[a mean-field microkinetic model on r2SCAN+rVV10//rev-vdW-DF2 (worse than guessing on published processes)] thermal ALD of Ir on Ir(111) using Ir(acac)(CO)2 and N2H4, doses: 10 Pa for 2 s then 100 Pa for 10 s, with 5 s purges, acac: acetylacetonate (remark: this model missed its lab check; the model has no sink for the precursor's carbon, so any that stays limits growth; self-limited growth, with solid C favoured): net Ir GPC at 200 °C = 0.44 atoms/nm²
[a mean-field microkinetic model on optB88-vdW//rev-vdW-DF2 (worse than guessing on published processes)] thermal ALD of IrSi on Si-terminated IrSi(011) (b < a < c) using Ir(Me-amd)(CO)2 followed by Si2H6, doses: 10 Pa for 2 s then 100 Pa for 10 s, with 5 s purges, Me-amd: N,N'-dimethylacetamidinate (remark: this model missed its lab check; growth from the precursor alone may be false; the precursor already loosens a ligand as it lands; the model has no sink for the precursor's carbon, so any that stays limits growth; unlimited, CVD-like growth from an endless supply of gas, off the film's composition, with solid C favoured; may be a numerical spike): net Ir GPC at 200 °C = 1.8 atoms/nm², net Si GPC at 200 °C = 3.0 atoms/nm²